DFT results

| Crystal | Space group | Case | Functional | Remark | Result |
|---|---|---|---|---|---|
| orthorhombic Ag2BiO3 | Pnn2 | Zn substituting for Ag (3-fold site), 1 in 8 | DFT-LDA | doubtful | total magnetic moment per cell 0.000 μB; largest local spin magnetic moment μ_spin 0.000 μB |
| monoclinic PtBr2I2 | C2/m | Se substituting for Br, 1 in 10 | r2SCAN+D3(BJ) | - | total magnetic moment per cell 1 μB; largest local spin magnetic moment μ_spin 0.584 μB |
| tetragonal GaAl4P4As | I-4 | neutral Ga on the P site, 40-atom cell | r2SCAN meta-GGA | - | total magnetic moment per cell 2 μB; largest local spin magnetic moment μ_spin 0.291 μB |
| SnS2 | R-3m | Sc substituting for Sn (site 2 of 2), 1 in 12 | r2SCAN+D3(BJ) | doubtful: the moment doesn't fit the electron count, so bands are partly filled on this k-mesh | total magnetic moment per cell 0.858 μB; largest local spin magnetic moment μ_spin 0.097 μB |
| monoclinic sodium hexatitanate | C2/m | Cd substituting for Na, 1 in 4 | SOGGA11 | - | total magnetic moment per cell 1 μB; largest local spin magnetic moment μ_spin 0.185 μB |
| tetragonal germanium disulfide | P4_2/nmc | Fe substituting for Ge, 1 in 8 | r2SCAN+D3(BJ) | doubtful: the moment doesn't fit the electron count, so bands are partly filled on this k-mesh | total magnetic moment per cell 4.222 μB; largest local spin magnetic moment μ_spin 3.457 μB |
| tetragonal Ba2F2BrI | P4mm | S substituting for Br, 1 in 4 | N12 | - | total magnetic moment per cell 1.001 μB |
| rhombohedral Sr4HfO6 | R-3c | neutral Sr vacancy (8-fold site), 44-atom cell | DFT (PBEsol) | - | total magnetic moment per cell 2 μB; largest local spin magnetic moment μ_spin 0.224 μB |
| orthorhombic NaLiTe | Pnma | P substituting for Te, 1 in 8 | r2SCAN meta-GGA | - | total magnetic moment per cell 0.998 μB; largest local spin magnetic moment μ_spin 0.290 μB |
| tetragonal SiS2 | I-42d | Li substituting for Si, 1 in 8 | r2SCAN meta-GGA | - | total magnetic moment per cell 0.999 μB; largest local spin magnetic moment μ_spin 0.324 μB |
| tetragonal InGaB2N4 | I-42m | neutral N vacancy, 32-atom cell | r2SCAN meta-GGA | - | total magnetic moment per cell 1 μB; largest local spin magnetic moment μ_spin 0.110 μB |
| monoclinic MgBe2Te3 | Cc | Au substituting for Be (site 1 of 2), 1 in 12 | DFT (PBEsol) | doubtful: the moment doesn't fit the electron count, so bands are partly filled on this k-mesh | total magnetic moment per cell 0.706 μB; largest local spin magnetic moment μ_spin 0.102 μB |
| teepleite (Na2H4BO4Cl) | - | Te substituting for Cl, 1 in 4 | r2SCAN+rVV10 | - | total magnetic moment per cell 1 μB; largest local spin magnetic moment μ_spin 0.363 μB |
| rhombohedral Li2PbGeCl6 | R3 | neutral Ge on the Cl site (site 2 of 2), 40-atom cell | r2SCAN meta-GGA | - | total magnetic moment per cell 1 μB; largest local spin magnetic moment μ_spin 0.288 μB |
| monoclinic Li3SbNi2O6 | C2/m | neutral Ni vacancy, 36-atom cell | r2SCAN meta-GGA | - | total magnetic moment per cell 8 μB; largest local spin magnetic moment μ_spin 1.636 μB |
| double perovskite Ba2CoWO6 | - | N substituting for O, 8.33% N | HSEsol | - | total magnetic moment per cell 5.377 μB; largest local spin magnetic moment μ_spin 2.807 μB |